Computed values

CsRbSrSe2O8 in #160 | AM05 (remark: doubtful: it includes the strain energy of another functional's geometry) | energy of mixing from Rb2SrSe2O8 and Cs2SrSe2O8 in the R-3m structure: 2.538 meV/atom